Calculations on one HCl molecule in low-density amorphous SiO$_2$ network (at one cell's bottleneck, in a ring of 8 Si and 8 O atoms, centred 2.35 Å from the nearest atom of the undisturbed glass, closest contact H to O 1.83 Å, at the transition state) with r2SCAN+rVV10 (remark: the glass is a bond-switching model; the top is approximate, as no saddle converged) yield a highest harmonic eigenfrequency of the guest with the glass immobilised of 2730 cm⁻¹, a 2nd highest harmonic frequency from the guest-only partial Hessian of 580 cm⁻¹, a 3rd highest harmonic vibrational wavenumber of the guest in the rigid glass of 360 cm⁻¹, an ω$_{harm}$ of the guest (4th highest mode, fixed host) of 220 cm⁻¹ and an ω$_{harm}$ of the guest (5th highest mode, fixed host) of 160 cm⁻¹. With ωB97M-V/SMD//B3LYP-D4, we obtain for H$_3$PO$_4$-induced splitting of Ga(OH)$_2$(H$_2$O)-NH$_2$ (GaN model cluster) at its Ga–N bond under aqueous conditions (3 further explicit waters, etchant at 1 mol/L, a path on which the metal first binds the new group) (remark: this method missed its lab check; includes the metal's uptake of water; the metal may hold too few waters) a Gibbs free energy of association of the separated reactants into the reactant complex at 25 °C of 1.5 kJ mol⁻¹, a ΔG(separated reactants → TS1) for Ga-O formation with 2 H transfers at 25 °C of 21.8 kJ mol⁻¹, a Gibbs energy with respect to the infinitely separated reactants of the intermediate with the bond intact and a new group other than water coordinated to the metal at 25 °C of -25.0 kJ mol⁻¹, a Gibbs free energy of TS2 (Ga–N bond cleavage) relative to the separated reactants at 25 °C of 25.3 kJ mol⁻¹ and a Gibbs free energy of the product complex relative to the separated reactants at 25 °C of -27.1 kJ mol⁻¹.